Calculated properties

HSE06 run on hexagonal GaN, pair made of substitutional manganese on the gallium site and substitutional scandium on the gallium site, charge 0, spin 2, about Cs symmetry, nucleus: Ga with 4 N at 1.94 to 1.95 Å, 3.13 Å from the atom with the most spin, mean of 2 alike finished: ⁶⁹Ga quadrupolar coupling constant CQ = -2.51 MHz, asymmetry of the EFG tensor = 0.70, net unpaired spin inside the atomic Voronoi polyhedron = 0.010 electrons, s-orbital spin population in the atom's PAW sphere = 0.003 electrons, p-orbital spin population in the atom's PAW sphere = 0.004 electrons, d-orbital spin population in the atom's PAW sphere = 0.002 electrons
rev-vdW-DF2 on r2SCAN+rVV10 geometries run on amorphous Hf2Si2O5N2, reaction Si-O + NH3 → Si-NH2 + H-O of one molecule with one Si-O bond, at one 1.59 Å bond picked for a low transition state, with the attacked Si bonded to 3 O and 1 N, and the leaving O to 1 Si and 1 Hf at an angle of 132° to the bond (remark: barely checked against measurements; a learned potential made the glass; other bonds change too; probably about 0.2 eV too low, to judge by coupled cluster on molecules; the search is unsure in glasses with a metal; the highest of 3 saddles) finished: energy of the transition state with respect to the separated reactants (free molecule and glass) = 0.52 eV
ωB97M-V/SMD//B3LYP-D4 run on H2O2/HCl oxidation of the Ge-Ge bond in GeH(GeH3)(OH)-GeH3, a cluster model of germanium, in water, 3 further explicit waters, etchant at 1 mol/L, its parts already together, multistep oxidation (remark: this method missed its lab check) finished: electronic energy of the reactant complex relative to the isolated reactants = -55.9 kJ mol⁻¹, relative electronic energy of the first intermediate (adduct, separated reactants = 0) = -50.4 kJ mol⁻¹, ΔE(TS2, H transfer) relative to separated reactants = -17.5 kJ mol⁻¹, Eel(INT2, adduct) − Eel(separated reactants) = -17.8 kJ mol⁻¹, electronic energy of the third transition state relative to the separated reactants (2 Ge-O bonds form, Ge-Ge breaks, O-O breaks and H transfer) = 72.2 kJ/mol, product complex (PC) electronic energy relative to infinitely separated reactants = -428.1 kJ mol⁻¹
transition-state theory on r2SCAN+rVV10 with PBEsol's prefactor run on isolated Ir adatom at an Ni-alloyed B-type step edge on Ir(111) (Ni in alternate edge sites) (remark: this method missed its lab check on barriers; the adatom is metastable, as it's lower once it enters or rearranges the surface; the slab's magnetism may be an artefact; the added element's arrangement is assumed; the prefactor is assumed, and may be tenfold off) finished: single-path rate of adatom descent at the step via atomic exchange at 25 °C = 7200 s⁻¹, single-path rate of adatom descent at the step via atomic exchange at 100 °C = 380000 s⁻¹, single-path rate of adatom descent at the step via atomic exchange at 250 °C = 3.5e+07 s⁻¹, single-path rate of adatom descent at the step via atomic exchange at 400 °C = 4.2e+08 s⁻¹
PBEsol ΔSCF on r2SCAN+rVV10 geometries run on bare NiSi(010), in the setting Pnma, whose b is the shortest axis, Si atom (bonded to 2 Cl, and to 2 Si of the surface) of intact adsorbed SiCl2, coverage 0.89 per nm² (remark: not checked against measurements; the thin slab distorts; the surface is metastable, as it has a lower form; at best metastable, as a reacted form is lower) finished: Si 2p3/2 BE shift from Si with 2 bonded Cl neighbors in SiCl2 vapor (WF of the adsorbate-free surface added) = -3.74 eV
ωB97M-V//ωB97X-D3(BJ) run on reactant-side complex in the gas-phase protolytic ligand exchange VCl4 + (CH3)3CNH2 → V((CH3)3CNH)Cl3 + HCl, doublet (remark: not checked against measurements) finished: enthalpy relative to the separated reactants at 298 K = -69.5 kJ mol⁻¹
r2SCAN run on In-Ga-Zn oxide (amorphous, 2:1:3 metal atomic ratio), O atom (bonded to 2 In and 1 Ga; 2.33 Å from the defect) at interstitial H (charge +1; as a hydroxyl; nearest metals Zn at 2.6 Å, Ga at 2.8 Å, In at 2.8 Å, In at 2.8 Å and Ga at 2.9 Å) (remark: not checked against measurements; a learned potential made the glass; includes a lasting rearrangement of the glass; without the cell's charged background, about 0.2 eV higher per unit of positive charge; with the core hole its sign may differ) finished: ΔEB(O 1s, initial state) with respect to the pristine-film O average = -0.81 eV, O 1s binding energy shift without final-state effects, relative to the same atom in the absence of the defect = -0.41 eV
PBEsol ΔSCF on r2SCAN+rVV10 geometries run on bare monoclinic-phase HfO2 (-111) substrate, surface Hf atom (bonded to 6 O, and to Cl of the adsorbate; 1.3 Å below the adsorbate-free surface's top heavy atom; one of 3 alike) beside the adsorbed product of the step SiCl4 → SiCl3* + Cl*, coverage 0.76 per nm² (remark: its lab check passed, but had no case like this; its calibration, in a metal, may not carry over; the product may have lower forms; less sure for a transition metal in a compound) finished: Hf 4f7/2 core-level binding energy (CLBE, from the surface's pre-adsorption vacuum level, aligned to one measured peak) = 21.31 eV
PBEsol run on monolayer MoS2 with an adsorbed Zn_3 cluster, unreacted with the surface (remark: the same calculation in r2SCAN+rVV10 missed its lab check; the heaped form may be barely stable, or a saddle) finished: heaped or upright minus flat-lying energy difference = 0.64 eV
optB88-vdW//rev-vdW-DF2 run on Cu(P(CH3)3)Cp adsorbed on Al-terminated θ-CuAl2(001) precovered with 21.9 Cu per nm², 1.83 nm² cell (remark: the same calculation in rev-vdW-DF2 missed its lab check on clean surfaces; the layer has a lower arrangement that the search missed; the layer is metastable) finished: formation energy (against Cu(P(CH3)3)Cp(g)) = -2.75 eV, adsorption energy difference from the bare surface (positive if weaker) = -0.82 eV
r2SCAN run on H_i in a-In-Y-O (In:Y = 5:1), charge -1, with H bonded to In at 1.83 Å, In at 1.87 Å, and 2.37 Å from the nearest O (remark: a learned potential made the glass; this method's wavenumbers just missed their lab check) finished: highest hydrogen mode frequency, harmonic = 1673 cm-1, Bader charge of H = -0.43 e
HSE06 run on Ga vacancy with added 2 H near the interface of pseudomorphic Al0.25Ga0.75N on GaN(0001), 4.2 Å into the Al0.25Ga0.75N from interface 1, the Ga face, (0001), of GaN against Al0.25Ga0.75N (remark: one site in one model; not checked against measurements) finished: total energy gain from adding 2 free H atoms, charge state 0 throughout = 9.55 eV, total energy gain from adding 2 free H atoms, charge state -1 throughout = 9.78 eV, energy released on binding 2 free H atoms, EF at mid-gap of GaN = 9.78 eV, dissociation energy into 2 free H atoms, Fermi level at the CBM of GaN = 7.30 eV
r2SCAN run on SiO2/Si0.5Ge0.5(001) interface with the Si0.5Ge0.5 strained to Si, Si dangling bond (backed by two Si and one Ge, a model of the Pb1 centre) with added F near the interface, 1.0 Å into the Si0.5Ge0.5 from interface 1 (remark: one site in one model; the site was built around H, so may be tight; a lower structure may be missing; not checked against measurements) finished: passivation energy ΔE_pass w.r.t. molecular F2 at EF − E_VBM = Eg/2 in Si0.5Ge0.5 (< 0 if exothermic) = -4.65 eV, energy of passivation by HF with release of 1/2 H2 (exothermic if negative), Fermi level at mid-gap of Si0.5Ge0.5 = -1.83 eV
r2SCAN+rVV10 on rev-vdW-DF2 geometries run on H-terminated (111) face of diamond, one H on every top C atom, ordered monolayer of the alkene C6H12 (C-H* + R-CH=CH2 → C-CH2CH2R*, R = butyl), 4.56 molecules per nm², 1 per cell (remark: this kind of calculation missed its lab check; such changes were mostly too negative) finished: work function change upon coating (vacuum level shift, no band bending) = -0.39 eV
r2SCAN+rVV10 run on (0001)-oriented β-Si3N4 with 6.0 NH2 and 6.0 NH surface species per nm², band of the antisymmetric N-H stretch of NH2 bonded to Si (one mode per cell) at the reacting site before the step N-HfCl3* + N2H4 → N-HfCl2(NHNH2)* + HCl (earlier: HfCl4 binds at N-H and loses Cl as HCl), 1.5 nm² cell finished: average interatomic distance in the bonds that stretch = 1.008 Å, axial component of the bond's Cartesian interatomic force constant = 43.1 eV/Å²
r2SCAN run on amorphous In-Ga oxide (In:Ga = 1:2), In atom (bonded to 5 O at 2.10 to 2.26 Å), defect-free, quenched sample 6 (remark: such values missed their lab check, which had only other elements; a learned potential made the glass; the sign means little, as η is near 1) finished: ¹¹⁵In quadrupolar coupling constant C_Q = -223 MHz, asymmetry ηQ of the quadrupole coupling tensor = 0.90
RPBE+D4 run on lattice diffusion of C in Rh (remark: the same calculation in r2SCAN missed its lab check) finished: activation energy for interstitial C migration = 1.83 eV
HSE06-D3(BJ)//r2SCAN+rVV10 run on clean MgO(100) slab, ligand transfer O* + SOF2 → O-SOF* + F*, which hands F to a top Mg atom (originally bonded to 5 O), 1.41 nm² cell (remark: not checked against measurements; other bonds change too; the saddle may be that of another motion) finished: activation energy Ea, referenced to the adsorbed state = 1.54 eV, TS energy relative to separated reactants = -0.23 eV
LAK on r2SCAN geometries run on anatase TiO2 (I41/amd) with Cl on 1.56% of the O sites (9.1×10²⁰ cm⁻³), periodic array of neutral dopants, at the undoped r2SCAN lattice, site symmetry m, no spin-orbit coupling (remark: not checked against measurements) finished: calculated energy gap of the pure host crystal = 2.745 eV
B2GP-PLYP-D3(BJ)//ωB97X-D3(BJ) run on the gas-phase dissociative electron attachment e⁻ + CrO2(OH)(OiPr) → CrO2(OiPr) + OH⁻ (remark: not checked against measurements; the double hybrid and the other functionals disagree; spin-contaminated) finished: Eth (thermochemical, 0 K) = 4.41 eV
vdW-DF2 run on EtSH adsorbed on bare WC(0001), ending in W, coverage 1.14 per nm², intact (remark: at best metastable, as a reacted form is lower in r2SCAN+rVV10) finished: shortest S-W bond length between adsorbate and surface = 2.54 Å
r2SCAN ΔSCF on r2SCAN+rVV10 geometries run on hydroxylated α-cristobalite SiO2(101) (single silanols, 4.9 OH/nm²), C atom (in C2H8NOSi; bonded to 3 H and N; one of 2 alike) of the adsorbed product of the step O-SiH(NMe2)2* + H2O → O-SiH(NMe2)(OH)* + HNMe2 (earlier: SiH(NMe2)3 binds at O-H and loses NMe2 as HNMe2), coverage 0.61 per nm² (remark: not checked against measurements; the product may have lower forms) finished: EB(C 1s) − EB(C 1s, C bonded to 3 H and N in gas-phase SiH(NMe2)3) = 0.16 eV
r2SCAN ΔSCF on r2SCAN+rVV10 geometries run on bare InP(110), surface P atom (bonded to 3 In, and to C of the adsorbate; 0.2 Å below the adsorbate-free surface's top heavy atom) beside intact adsorbed hexafluoroacetylacetone (enol), coverage 0.68 per nm² (remark: its lab check passed, but had no case like this) finished: P 2p3/2 core-level binding energy (CLBE, from the surface's pre-adsorption vacuum level, aligned to one measured peak) = 134.15 eV, phosphorus 2p3/2 core-electron binding energy shift (ΔCEBE) from the same level in the substrate = 0.83 eV, initial-state P 2p3/2 chemical shift referenced to the substrate signal = 0.63 eV, final-state component of the P 2p3/2 CLS (referenced to the substrate line) = 0.20 eV
harmonic transition-state theory on r2SCAN+rVV10//rev-vdW-DF2 run on the reaction Ti(N(CH3)2)2Cl2* → Ti(N(CH3)2)2Cl* + Cl* on Si-terminated C54-TiSi2(111) precovered with 17.6 Ti per nm², 1.36 nm² cell (remark: the same calculation in rev-vdW-DF2 missed its lab check on clean surfaces' barriers; the program warned about an electronic state; an adsorbed state may be short-lived; it may split as it lands; may be too fast, as any rise to the separated fragments isn't counted) finished: lg(k_fwd/s⁻¹) at 200 °C = 11.2, lg(k_fwd/s⁻¹) at 300 °C = 11.6, lg(k_fwd/s⁻¹) at 400 °C = 11.9